First-principles data

crystal  system  functional  remark  result
an O vacancy with added 2 F near the interface of amorphous ZrO2 on amorphous Al2O3  0.1 Å into the amorphous Al2O3 from interface 1  HISS  one site in one model; the defect moves or rebonds away from this site; a lower structure may be missing; its depth differs with its charge; not checked against measurements  total binding energy with respect to 2 isolated F atoms (positive = stable), Fermi level at the middle of the a-ZrO2 band gap 7.30 eV
a Se vacancy with added 2 F near the interface of amorphous Al2O3 on monolayer WSe2  1.6 Å into the monolayer WSe2 from interface 1  HSE06+D3(BJ)  one site in one model; includes a wider rearrangement of the stack; the passivant doesn't stay bonded at the defect; not checked against measurements  total detachment energy of 2 F to free atoms at unchanged charge state -2 9.75 eV
an O vacancy with added 2 F near the interface of amorphous Al2O3 on β-Ga2O3(-201)  0.7 Å into the amorphous Al2O3 from interface 2  HISS  one site in one model; includes a wider rearrangement of the stack; not checked against measurements  total detachment energy of 2 F to free atoms at unchanged charge state +1 8.62 eV; total detachment energy of 2 F to free atoms at unchanged charge state 0 11.61 eV; binding energy (positive if bound) relative to 2 free F atoms (Fermi level at the CBM of β-Ga2O3) 11.61 eV
regular Sn-Al bond with added 2 F near the interface of amorphous Al2O3 on SnO(001)  0.7 Å into the SnO from interface 1  r2SCAN+rVV10  one site in one model; not checked against measurements  total detachment energy of 2 F to free atoms at unchanged charge state 0 9.21 eV; binding energy w.r.t. 2 gas-phase F atoms (positive when bound), Fermi level at the valence band edge of SnO 9.21 eV; energy gained on binding 2 isolated fluorine atoms, Fermi level at mid-gap of SnO 9.21 eV; E_b relative to 2 isolated F atoms (E_b > 0 if bound), E_F at the conduction band minimum of SnO 9.21 eV
missing oxygen atom with 2 added fluorine atoms near the Si(001)/Si4O5N2 interface  4.7 Å into the amorphous Si4O5N2 from interface 1  r2SCAN  one site in one model; the defect moves or rebonds away from this site; its rebonding leaves an atom further out short of a bond; its depth differs with its charge; not checked against measurements  binding energy relative to 2 free F atoms (positive if bound), Fermi level at the VBM of Si 12.77 eV
N-vacancy–2F complex near the interface of an Al2O3 overlayer on Al0.25Ga0.75N(0001)  1.5 Å into the Al0.25Ga0.75N from interface 1, the Ga face, (0001), of Al0.25Ga0.75N against Al2O3  HSE06  one site in one model; the defect moves or rebonds away from this site; a lower state of another sort isn't counted; includes a wider rearrangement of the stack; not checked against measurements  binding energy w.r.t. 2 gas-phase F atoms (positive when bound), Fermi level at the valence band edge of Al0.25Ga0.75N 5.10 eV
O vacancy with 2 F atoms added near the interface between orthorhombic Hf0.5Zr0.5O2(100) and amorphous Al2O3  0.0 Å into the amorphous Al2O3 from interface 1  HSE06  one site in one model; includes a wider rearrangement of the stack; not checked against measurements  total detachment energy of 2 F to free atoms at unchanged charge state +1 8.36 eV